Computed values

Within GGA-PBEsol, Mg2ZnSeTe2 in I-4m2 is found to have a bulk modulus of 44 GPa.

GaPtSr in P6_3/mmc, No. 194 was studied in SevenNet-l3i5 (machine-learned potential), where its bulk modulus equals 61 GPa.

GaPd4 in Cmmm, No. 65 was studied in HSE, where its bulk modulus equals 146 GPa.

In4La4SeS in C2/m, No. 12 was studied in SevenNet-l3i5 (machine-learned potential), where its bulk modulus equals 47 GPa.

Within MEAM (force field), FeCoNi2 in P4/mmm is found to have a bulk modulus of 199 GPa.

Within GGA-PBEsol, OsLaNaH6 in F-43m, No. 216 is found to have a bulk modulus of 64 GPa.

monoclinic NiP2 was studied in r²SCAN, where its bulk modulus equals 121 GPa.

Within GGA-PBEsol, MnLaSbO6 in P312, No. 149 is found to have a bulk modulus of 148 GPa.

Within PET-MAD-S 1.6+D3(BJ) (machine-learned potential), Sr2Ra4Se3S3 in C2, No. 5 is found to have a bulk modulus of 45 GPa.

PtNb in P2/m, No. 10 was studied in PET-OMat-S (machine-learned potential), where its bulk modulus equals 221 GPa.

Within GGA-PBEsol, AlZn2Ca2 in Immm, No. 71 is found to have a bulk modulus of 48 GPa.

BeMn3Ta2 in R-3m, No. 166 was studied in MACE-MPA-0 (machine-learned potential), where its bulk modulus equals 192 GPa.

Within GGA-PBEsol, W5Mo3 in C2, No. 5 is found to have a bulk modulus of 307 GPa.

Within GGA-PBEsol, Ga2V3TaC2 in P3m1, No. 156 is found to have a bulk modulus of 193 GPa.

CuAuCa2 in P4/mmm, No. 123 was studied in HSE, where its bulk modulus equals 41 GPa.

Within PET-MAD-S 1.6 (machine-learned potential), SnGeSi3 in R3m, No. 160 is found to have a bulk modulus of 70 GPa.

Within PET-OMat-S+D3(BJ) (machine-learned potential), CuCNSe in R3m, No. 160 is found to have a bulk modulus of 49 GPa.

Within PET-OMat-S+D3(BJ) (machine-learned potential), In3GaAsPSb2 in Cm is found to have a bulk modulus of 50 GPa.

Within GGA-PBEsol, Au2Cu2SnIn in I4mm is found to have a bulk modulus of 114 GPa.

Within PET-OMat-S (machine-learned potential), AlAgTe2 in Pmn2_1, No. 31 is found to have a bulk modulus of 38 GPa.

Within GGA-PBEsol, Sn2AgBr5 in C2/c, No. 15 is found to have a bulk modulus of 26 GPa.

half-Heusler LuNiSb in F-43m (at 4 GPa) was studied in PET-OMAD-S (machine-learned potential), where its bulk modulus equals 108 GPa.

Within MACE-MPA-0 (machine-learned potential), WNbTa2C2 in P3m1, No. 156 is found to have a bulk modulus of 247 GPa.

Sr2CdSe2F2 in P-4m2 was studied in LDA, where its bulk modulus equals 62 GPa.